Simulation summary

compound  case  method  remark  core-level C 1s binding-energy shift (relative to C bonded to 3 C in gaseous benzaldehyde) [eV]
a-SiO2 (4.1 Si-CH3/nm²)  C atom (in C7H6O; bonded to 3 C) of reacted benzaldehyde (turned into C8H9O (with CH3 from the slab, on Si)), surface coverage 0.69 nm⁻²  PBEsol ΔSCF on r²SCAN+rVV10 geometries  not checked against measurements; one small patch, and a learned potential made the glass; other products may be lower  -1.61